Computed values

[r2SCAN, against HSE06's band edges] CdMgS2 [P-4m2, no. 115], P_S center: donor level below the CBM = 2.40 eV, distance of the deepest charge transition level from the closer band edge = 1.39 eV, dopant acceptor level above the VBM = 1.39 eV
[r2SCAN, against HSE06's band edges] La3GaO6 [Cmc21], interstitial Mg: donor level below the CBM = 1.72 eV, distance of the deepest charge transition level from the closer band edge = 1.72 eV
[r2SCAN, against HSE06's band edges] Ta3Bi7O18 [P1, no. 1], Mg_i center: donor level below the CBM = 0.46 eV, distance of the deepest charge transition level from the closer band edge = 0.57 eV
[r2SCAN, against HSE06's band edges] Mo4Lu2O15 [P2_1/c, no. 14], Ag_i center: donor level below the CBM = 0.23 eV, distance of the deepest charge transition level from the closer band edge = 1.14 eV
[r2SCAN+rVV10, against HSE06's band edges] MgCdGe2As4 [I-4], interstitial Zn: donor level below the CBM = 0.09 eV, distance of the deepest charge transition level from the closer band edge = 0.31 eV
[r2SCAN, against HSE06's band edges] scrutinyite-type tin(IV) oxide, Ni_Sn center: donor level below the CBM = 2.14 eV, acceptor CTL w.r.t. VBM = 2.31 eV, distance of the deepest charge transition level from the closer band edge = 0.99 eV
[r2SCAN, against HSE06's band edges] tetraboron carbide [Cm, no. 8], Ni_B center: donor level below the CBM = 3.11 eV, acceptor CTL w.r.t. VBM = 1.83 eV, distance of the deepest charge transition level from the closer band edge = 1.83 eV
[r2SCAN+rVV10, against HSE06's band edges] Te3SeO8 [P-1, no. 2], Mn_Te center: donor level below the CBM = 2.98 eV, acceptor CTL w.r.t. VBM = 1.48 eV, distance of the deepest charge transition level from the closer band edge = 1.60 eV
[a hydrogen-like model (on r2SCAN's band mass)] In4GeS4 [Pa-3, no. 205], As_Ge center (remark: a hydrogen-like estimate): donor level below the CBM = 0.02 eV, distance of the deepest charge transition level from the closer band edge = 0.02 eV
[r2SCAN, against HSE06's band edges] Sn5Zn2Hg3Cu10S20 [C2, no. 5], Ru_Cu center: donor level below the CBM = 0.20 eV, distance of the deepest charge transition level from the closer band edge = 0.40 eV
[r2SCAN, against HSE06's band edges] lanthanum dititanate [P2_1, no. 4], vanadium replacing titanium: donor level below the CBM = 1.56 eV, acceptor CTL w.r.t. VBM = 3.51 eV, distance of the deepest charge transition level from the closer band edge = 1.56 eV
[a hydrogen-like model (on r2SCAN+rVV10's band mass)] AlIn7Sb8 [F-43m, no. 216], Ag_i center (remark: a hydrogen-like estimate): donor level below the CBM = 0.00 eV, distance of the deepest charge transition level from the closer band edge = 0.00 eV
[r2SCAN, against HSE06's band edges] monoclinic gallium sesquioxide, Pd_Ga center: donor level below the CBM = 1.55 eV, acceptor CTL w.r.t. VBM = 3.86 eV, distance of the deepest charge transition level from the closer band edge = 1.55 eV, defect emission peak energy = 1.58 eV, classical capture barrier height in the configuration coordinate diagram = 0.59 eV
[r2SCAN, against HSE06's band edges] BiNbO4 [Pnna], interstitial K: donor level below the CBM = 0.79 eV, distance of the deepest charge transition level from the closer band edge = 0.79 eV, acceptor CTL w.r.t. VBM = 3.57 eV
[r2SCAN, against HSE06's band edges] Ba2Y2O5 [C2/m], Mg on Y's site: donor level below the CBM = 3.52 eV, acceptor CTL w.r.t. VBM = 1.00 eV, distance of the deepest charge transition level from the closer band edge = 1.00 eV
[a hydrogen-like model (on r2SCAN's band mass)] osmium(IV) sulfide [Pnnm, no. 58], H_i center (remark: a hydrogen-like estimate): donor level below the CBM = 0.01 eV, distance of the deepest charge transition level from the closer band edge = 0.01 eV
[r2SCAN, against HSE06's band edges] Mg2AsN3 [Cmc2_1, no. 36], Cl_i center: donor level below the CBM = 1.54 eV, acceptor CTL w.r.t. VBM = 2.62 eV, distance of the deepest charge transition level from the closer band edge = 1.54 eV
[r2SCAN, against HSE06's band edges] Bi2O6S [C2/c, no. 15], Ni_i center: donor level below the CBM = 1.54 eV, acceptor CTL w.r.t. VBM = 3.26 eV, distance of the deepest charge transition level from the closer band edge = 1.98 eV
[r2SCAN, against HSE06's band edges] W2Ti3O12 [Pbcn, no. 60], Na_i center: donor level below the CBM = 0.20 eV, distance of the deepest charge transition level from the closer band edge = 0.20 eV
[r2SCAN, against HSE06's band edges] orthorhombic bismuth metasilicate [Cmc2_1, no. 36], Ti_Bi center: donor level below the CBM = 0.86 eV, acceptor CTL w.r.t. VBM = 3.98 eV, distance of the deepest charge transition level from the closer band edge = 0.86 eV
[r2SCAN, against HSE06's band edges] gallium orthotantalate [Pnc2, no. 30], Ir_Ga center: donor level below the CBM = 2.60 eV, acceptor CTL w.r.t. VBM = 4.65 eV, distance of the deepest charge transition level from the closer band edge = 2.49 eV
[a hydrogen-like model (on r2SCAN+rVV10's band mass)] Hg3MgSe4 [P-43m, no. 215], Ag_i center (remark: a hydrogen-like estimate): donor level below the CBM = 0.00 eV, distance of the deepest charge transition level from the closer band edge = 0.00 eV
[r2SCAN+rVV10, against HSE06's band edges] RhBi7Br8 [P2_1/c, no. 14], Li_i center: donor level below the CBM = 0.28 eV, acceptor CTL w.r.t. VBM = 1.03 eV, distance of the deepest charge transition level from the closer band edge = 0.28 eV
[r2SCAN, against HSE06's band edges] BeCd3O4 [Pmn2_1, no. 31], Cu_Cd center: donor level below the CBM = 0.90 eV, distance of the deepest charge transition level from the closer band edge = 0.90 eV
[r2SCAN, against HSE06's band edges] zinc-blende cadmium monosulfide, C_i center: donor level below the CBM = 0.39 eV, distance of the deepest charge transition level from the closer band edge = 0.75 eV
[r2SCAN, against HSE06's band edges] MgB9N [R-3m], interstitial F: donor level below the CBM = 1.93 eV, acceptor CTL w.r.t. VBM = 0.44 eV, distance of the deepest charge transition level from the closer band edge = 0.44 eV
[r2SCAN, against HSE06's band edges] aluminum orthotantalate [C2/m, no. 12], Na_i center: donor level below the CBM = 0.76 eV, distance of the deepest charge transition level from the closer band edge = 0.76 eV
[a hydrogen-like model (on r2SCAN+rVV10's band mass)] monoclinic gallium monotelluride [C2/m, no. 12], Al_i center (remark: a hydrogen-like estimate): donor level below the CBM = 0.03 eV
[r2SCAN, against HSE06's band edges] BeGeN2 [Pna2_1, no. 33], C_i center: donor level below the CBM = 3.09 eV, acceptor CTL w.r.t. VBM = 3.18 eV, distance of the deepest charge transition level from the closer band edge = 1.94 eV
[r2SCAN, against HSE06's band edges] K2NiF4-type dicalcium germanate [I4/mmm, no. 139], Co_Ge center: donor level below the CBM = 4.27 eV, acceptor CTL w.r.t. VBM = 1.69 eV, distance of the deepest charge transition level from the closer band edge = 1.69 eV
[r2SCAN+rVV10, against HSE06's band edges] AlCd2AgTe4 [I-42m, no. 121], Cr_Al center: donor level below the CBM = 1.43 eV, acceptor CTL w.r.t. VBM = 0.99 eV, distance of the deepest charge transition level from the closer band edge = 0.84 eV
[a hydrogen-like model (on r2SCAN+rVV10's band mass)] cubic indium monoarsenide [F-43m, no. 216], Zn_i center (remark: a hydrogen-like estimate): donor level below the CBM = 0.00 eV, distance of the deepest charge transition level from the closer band edge = 0.01 eV